Computed values

Compound; Case; Method; Remark; Calculated reaction energy of the conversion reaction [eV]
bare anatase TiO2(101); reaction Ti* + ZrCl4(g) → [1 Zr in Ti's place]* + TiCl4(g) at a top Ti atom (originally bonded to 5 O), 1.55 nm² cell; RPBE//r2SCAN+rVV10; not checked against measurements; 0.35
pristine Cr2O3(01-12) surface; reaction Cr* + MoF6(g) → [1 Mo in Cr's place, with 3 F adsorbed]* + CrF3(g) at a top Cr atom (originally bonded to 5 O), 1.32 nm² cell; HSE06-D3(BJ)//r2SCAN+rVV10; not checked against measurements; -0.99
Sc2O3 (bixbyite), (111) surface, no adsorbates; reaction Sc* + TiF4(g) → [1 Ti in Sc's place, with 1 F adsorbed]* + ScF3(g) at a top Sc atom (originally bonded to 5 O), 1.67 nm² cell; ωB97M-V//r2SCAN+rVV10; not checked against measurements; -0.21
pristine MnO(100) surface; reaction Mn* + WF6(g) → [1 W in Mn's place, with 4 F adsorbed]* + MnF2(g) at a top Mn atom (originally bonded to 5 O), 1.35 nm² cell; HSE06-D3(BJ)//r2SCAN+rVV10; "not checked against measurements; the new atom lies far from the old one's site"; -1.26